Formula	Symmetry	Theory	Remark	Result
ordered SrMg0.5Zn0.5Bi2	I-4m2	r²SCAN+rVV10	-	ΔHf -0.64 eV atom⁻¹
La3Pt2Sn4	C2/m	DFT-r2SCAN	-	C46 6.8 GPa
copper titanium sulfide (Cu7Ti10S20)	Cm	DFT-r2SCAN	-	g(EF) 0.44 per eV per atom
ZrPd7Al2 intermetallic	I4/mmm	DFT-r2SCAN	-	first-neighbor distance r(Pd–Al) 2.50 Å; first-neighbor distance r(Pd–Pd) 2.82 Å; first-neighbor distance r(Zr–Pd) 2.82 Å
LiSH·H2O	C2/m	r²SCAN+rVV10	-	first-neighbor distance r(O–H) 0.99 Å; first-neighbor distance r(H–S) 1.35 Å; first-neighbor distance r(Li–O) 2.02 Å
ordered La4As2.5P0.5	I-4	r²SCAN+rVV10	metallic, and in good metals electrons carry most of the heat	bulk/shear modulus ratio 1.99; vl 4.18 km s⁻¹; shear wave velocity 2.29 km s⁻¹; average elastic wave velocity vm 2.56 km s⁻¹; TD 253 K; minimum lattice thermal conductivity 0.54 W/(m·K)
yttrium tantalum nitride (Y5TaN6)	C2/m	DFT-r2SCAN	-	C11 382 GPa; C12 97.0 GPa; C13 102 GPa; C22 380 GPa; C23 101 GPa; C33 379 GPa
FePt6Sn	P4/mmm	DFT-r2SCAN	-	occupation n_5p per Sn atom 2.5; occupied Sn 5p band center relative to the Fermi level -5.28 eV
cesium lead iodide (Cs2PbI4)	C2/m	r²SCAN+rVV10	-	electric field gradient Vzz at Cs -2.72 ×10²¹ V/m²; ηQ(Cs) 0.10; magnitude of CQ(Cs) 0.225 MHz; position of the highest-frequency peak in the cesium NQR spectrum 0.048 MHz; electric field gradient Vzz at Pb 5.26 ×10²¹ V/m²; ηQ(Pb) 0.63
PdPtAgBi intermetallic	F-43m	DFT-HSE06	-	theoretical band-gap energy (incl. SOC) 0.00 eV
AlCuGeS4	I-4	DFT-r2SCAN	-	basal-plane hole effective mass 1.7 mₑ; effective mass of holes in the c direction 2.9 mₑ
tin bismuth antimonide (SnBiSb)	P3m1	r²SCAN+rVV10	-	average Bader volume of Sn 27.4 Å3; average Bader volume of Bi 31.8 Å3; average Bader volume of Sb 31.4 Å3